alpha-quartz SiO2 [P3221], Mg on Si's site next to interstitial Li, charge 0, spin 1/2, about C1 symmetry, nucleus: O with 1 Si at 1.67 Å and 1 Mg at 1.99 Å, with the most spin; HSE06; p-orbital spin population in the atom's PAW sphere: 0.692 electrons
θ-Al<sub>2</sub>O<sub>3</sub>, magnesium substitutional on aluminum, charge +1, spin 1, on the Al site with 6 O at a mean 1.93 Å, about Cs symmetry, nucleus: O with 2 Al at 1.83 to 1.97 Å and 1 Mg at 2.11 Å, with the most spin, mean of 2 alike; HSE06; p-orbital spin population in the atom's PAW sphere: 0.648 electrons
monoclinic ZrO2 [P21/c], Mn on Zr's site, charge +2, spin 1/2, about C1 symmetry, nucleus: O with 1 Mn at 1.84 Å and 2 Zr at 2.11 to 2.19 Å, 1.84 Å from the atom with the most spin; HSE06 (remark: the ground state is unsure; may be spin-contaminated); p-orbital spin population in the atom's PAW sphere: -0.003 electrons
monoclinic HfO<sub>2</sub> [P2<sub>1</sub>/c, No. 14], pair made of a fluorine substitutional on oxygen and a silicon substitutional on hafnium, charge 0, spin 1/2, on the O site with 3 Hf at a mean 2.08 Å, about C1 symmetry, nucleus: O with 3 Hf at 2.08 to 2.18 Å, 2.44 Å from the atom with the most spin; HSE06; p-orbital spin population in the atom's PAW sphere: 0.032 electrons
periclase (MgO), iron substitutional on magnesium, charge 0, spin 2, about C2h symmetry, nucleus: O with 5 Mg at 2.06 to 2.10 Å and 1 Fe at 2.15 Å, 2.15 Å from the atom with the most spin, mean of 4 alike; HSE06; p-orbital spin population in the atom's PAW sphere: 0.034 electrons
sinoite (Si<sub>2</sub>N<sub>2</sub>O), pair made of a boron substitutional on silicon and antisite oxygen on the nitrogen sublattice, charge +1, spin 1/2, about C1 symmetry, nucleus: N with 3 Si at 1.70 to 1.75 Å, 2.72 Å from the atom with the most spin; HSE06; p-orbital spin population in the atom's PAW sphere: 0.037 electrons
wurtzite ZnO [P63mc], Ag on Zn's site next to Na on Zn's site, charge -1, spin 1/2, about Cs symmetry, nucleus: O with 3 Zn at 1.93 to 1.97 Å and 1 Ag at 2.12 Å, 2.12 Å from the atom with the most spin; HSE06 (remark: sensitive to the k-mesh); p-orbital spin population in the atom's PAW sphere: 0.059 electrons
wurtzite AlN [P6<sub>3</sub>mc, No. 186], platinum substitutional on aluminum, charge -1, spin 1, about Cs symmetry, nucleus: N with 3 Al at 1.82 to 1.85 Å and 1 Pt at 2.17 Å, 2.17 Å from the atom with the most spin, mean of 2 alike; HSE06; p-orbital spin population in the atom's PAW sphere: 0.109 electrons
h-BN [P63/mmc], Si on B's site next to a vacancy of N, at the measured lattice, charge +1, spin 1/2, about C2 symmetry, nucleus: N with 3 B at 1.42 to 1.47 Å, 1.42 Å from the atom with the most spin, mean of 2 alike; HSE06; p-orbital spin population in the atom's PAW sphere: 0.003 electrons
cassiterite (SnO<sub>2</sub>), mercury substitutional on tin, charge 0, spin 1, about D2h symmetry, nucleus: O with 2 Sn at 2.04 Å and 1 Hg at 2.13 Å, 2.13 Å from the atom with the most spin, mean of 2 alike; HSE06; p-orbital spin population in the atom's PAW sphere: 0.184 electrons
ordered Hf<sub>0.5</sub>Zr<sub>0.5</sub>O<sub>2</sub> [Pc, No. 7], pair made of a lanthanum substitutional on hafnium and a tungsten substitutional on hafnium, polar orthorhombic phase, Hf and Zr in alternate (001) planes, charge -2, spin 3/2, about C1 symmetry, nucleus: O with 1 W at 2.08 Å, 2 Zr at 2.10 to 2.14 Å and 1 La at 2.29 Å, 2.08 Å from the atom with the most spin; HSE06; p-orbital spin population in the atom's PAW sphere: 0.013 electrons
alpha-quartz GeO<sub>2</sub>, pair made of a fluorine substitutional on oxygen and a hafnium substitutional on germanium, charge 0, spin 1/2, about C1 symmetry, nucleus: O with 2 Ge at 1.74 to 1.77 Å, 1.77 Å from the atom with the most spin, the higher in isotropic coupling's size of 2 such; HSE06 (remark: this charge is never the stable one); p-orbital spin population in the atom's PAW sphere: 0.113 electrons
bixbyite In2O3 [Ia-3], N on O's site, charge +2, spin 1/2, about C1 symmetry, nucleus: N with 1 O at 1.39 Å and 3 In at 2.29 to 2.32 Å, part of the defect and with the most spin; HSE06; p-orbital spin population in the atom's PAW sphere: 0.435 electrons
ZnGaInO<sub>4</sub> [P2/m, No. 10], nitrogen interstitial defect, Ga and Zn ordered in rows, charge 0, spin 1/2, about Cs symmetry, nucleus: O with 1 Zn at 1.99 Å and 3 In at 2.13 to 2.18 Å, 3.84 Å from the atom with the most spin, mean of 2 alike; HSE06; p-orbital spin population in the atom's PAW sphere: 0.006 electrons